We ran HSE06 on the S_Se defect in Ni3In2Se2 shandite (1 in every 8 substituted) and found that its substitution energy is -0.36 eV.
When the Pb_Ga defect (next to 4 As) in GaAlAsSb (R3m) (1 in every 8 substituted) is calculated with PBEsol, the substitution energy is 1.21 eV.
When Mg9LaSc2 (C2/m) is calculated with AM05, the density of states within about 0.4 eV of the Fermi level is 0.919 states/eV per atom.
When NiRh3Ag2Cu6 (I4mm) is calculated with PBEsol+DMFT, the largest lasting moment of a d shell in the paramagnet is 0.452 μB, the largest instantaneous moment of a d shell is 1.216 μB and the mass enhancement of the quasiparticles is 1.397.
When KAg3ZrSe4 (P-43m) is calculated with MS-PBEl, the formation energy is -0.75 eV/atom.
When the V_Ca^{0} defect (next to 1 Ca, 3 La and 12 Ni) in Ca3LaNi8 (R3m) (36-atom supercell) is calculated with r2SCAN+rVV10, the density of states within about 0.4 eV of the Fermi level is 0.780 states/eV per atom.
We ran TASK on the (100) surface of BaSr3Sb2O (I4mm) (7.4 Å film) and found that its work function is 2.66 eV.
When C substituting for N in Hf5Zr2N2 (C2/m) (1 in 8) is calculated with r2SCAN, the density of states within about 0.4 eV of the Fermi level is 0.808 states/eV per atom.
We ran rev-vdW-DF2 on Pb2ZnO2Cl2 (C2/m) and found that its calculated band gap is 2.48 eV.
When a (001) slab of NbZnGa (P4/nmm) (film thickness 13.6 Å) is calculated with PBEsol, the work function is 4.32 eV.
When ScNiSn (P-62m) is calculated with r2SCAN+rVV10, the density of states within about 0.2 eV of the Fermi level is 0.327 states/eV per atom.
We ran HISS on BaSr2FeSn2O9 (P-3m1) (remark: doubtful: the cell and its end members may not have kept one structure) and found that its energy of mixing from Sr3FeSn2O9 and Ba3FeSn2O9 in the P-3m1 structure is 1.256 meV/atom.
We ran PBEsol on the Pb_Ge defect in L12 Ni3Ge (1 in every 8 substituted) and found that its density of states within about 0.4 eV of the Fermi level is 0.718 states/eV per atom.
When a (100) slab of VRu4Ge3 (I4/mmm) (film thickness 6.3 Å) is calculated with HSE06, the magnetic moment is 0.01 μB/atom.
When a neutral Ni-on-Ga antisite (site 2 of 2) in Ir4NiCuGa2 (P4/mmm) (32-atom cell, from the pure elements) is calculated with r2SCAN (remark: doubtful), the formation energy is 1.61 eV.
When Hf15PdN16 (Fmm2) is calculated with vdW-DF, the density of states within about 0.4 eV of the Fermi level is 0.286 states/eV per atom.
We ran PBEsol on the Se_O defect (4-fold site) in orthorhombic lanthanum scandate (1 in every 24 substituted) and found that its substitution energy is 5.07 eV.
We ran PET-OMat-S (machine-learned potential) on a (100) slab of Hf2WTiO8 (Cmm2) (film thickness 10.0 Å) and found that its surface energy is 1.05 J/m2.
We ran PBEsol on Cs6RbKAu4P4 (Cm) and found that its hole mass (harmonic mean over directions) is 1.084 m_e, its shear modulus (Hill average) is 7.00 GPa, its Young's modulus (Hill average) is 18.77 GPa, its highest zone-centre vibration of the computed cell is 305.0 cm⁻¹, its energy of mixing from Cs3KAu2P2 and Cs3RbAu2P2 in the Pm structure is -0.174 meV/atom and its Poisson's ratio (Hill average) is 0.342.
We ran HSE12 on a (11-20) slab of NaLi2LaP2 (P-3m1) (film thickness 6.4 Å) and found that its calculated band gap is 1.61 eV.
We ran r2SCAN+rVV10 on a (110) slab of Rb2AgNiF6 (Fm-3m) (film thickness 11.9 Å) and found that its work function is 5.97 eV.
We ran PBEsol on LiAg3ZrSe4 (P-43m) and found that its electron effective mass is 0.25 m_e.
We ran LDA on Ba2NiO4 (I4/mmm) and found that its density of states within about 0.4 eV of the Fermi level is 1.060 states/eV per atom.
We ran PET-OMAD-S (machine-learned potential) on Y3GeTe2 (P-3m1) and found that its lowest optical phonon at the zone centre (negative if imaginary) is 80.44 cm⁻¹.